Simulation summary

| Crystal | System | Theory | Remark | k_H/k_D for the forward reaction at 125 °C | k_H/k_D for the forward reaction at 400 °C | Kinetic isotope effect on the reverse rate constant, k_H/k_D, at 125 °C | Kinetic isotope effect on the reverse rate constant, k_H/k_D, at 400 °C |
|---|---|---|---|---|---|---|---|
| Ge3≡Ge• dangling bond near the HfO2/Ge(001) interface | 0.7 Å into the Ge from interface 2, the lower (001) face of Ge against HfO2, total charge 0, reaction: Ge-H + H2O → Ge-OH + H2 | r2SCAN + harmonic transition-state theory | one path at one site in one model; may include a change elsewhere in the stack; only H's modes are counted; no tunnelling; not checked against measurements | 4.2 | 2.5 | 2.0 | 1.9 |